Calculated properties

DD-RSH-CAM gives B on the Si site in 4H-carborundum (lattice site of multiplicity 2 and Wyckoff letter b, bonded to 4 C, bond lengths averaging 1.89 Å) a displacement of B from the lattice site in charge state 0 of 0.30 Å.
RPBE//rev-vdW-DF2 predicts that the surface reaction TaBr5* → TaBr4* + Br* over Al-terminated Al3Ta(110) with a preadsorbed Br density of 7.2 per nm² (slab area 1.4 × 10⁻¹⁴ cm² per cell) (remark: the surface itself rearranges; the layer has a lower arrangement that the search missed; the layer rearranges into a higher form than its reference, and a lower one may exist; may include a further rebuilding of the surface; only an estimate, as no saddle converged; the reactant is unbound in this method, so this means little) has a forward activation barrier from the adsorbed reactant of 1.36 eV.